First-principles data

We ran r2SCAN on the scandium tin sulfide Sc4SnS3 (Pnnm, no. 58) and found that its volume per atom is 19.8 Å³/atom.
When the calcium tin oxide Ca3SnO (P63/mmc, no. 194) is calculated with r2SCAN, the theoretical density is 3.73 g/cc, the formation energy with respect to competing phases is 12 meV/atom and the atomization energy per atom is 4.27 eV atom⁻¹.